| Crystal | Space group | Case | Method | Remark | Result |
|---|---|---|---|---|---|
| ordered Mg0.5Zn0.5SnO3 | R3 | - | SevenNet-0 (machine-learned potential) | - | V/N 12 Å^3/atom |
| W4Se3Te5 | P3m1 | - | LDA | doubtful: it includes the strain energy of another functional's geometry | formation energy per atom -0.3 eV per atom |
| ordered K0.5Li0.5NbO3 | R3m | -1.6% isotropic strain within the (0001) plane | r2SCAN | doubtful | hole effective mass (harmonic mean over directions) 2.018 m_0 |
| Pb2BiTaO6 | P4/mmm | - | MACE-MPA-0 (machine-learned potential) | without LO-TO splitting | ω_max(Γ) 759 cm⁻¹ |
| InGaP2 | P3m1 | +2.4% biaxial strain in the (0001) plane | PET-MAD-S 1.6 (machine-learned potential) | - | E_strained − E_unstrained 12.54 meV/atom; direction-averaged in-plane stress σ_ip (positive for tension) 3.510 GPa |
| LuAgZnP2 | P3m1 | - | HSE06@PBE | - | calculated direct band gap 1.573 eV |
| ordered Hf1.5Zr0.5N | Amm2 | uniaxially strained by +2.4% along [001] | PET-MAD-S 1.6 (machine-learned potential) | - | E_strained − E_unstrained 7.715 meV/atom; σ (uniaxial, tension positive) 6.335 GPa |
| AlBN2 | P3m1 | - | PBE | - | hole effective mass (harmonic mean over directions) 0.878 m_0 |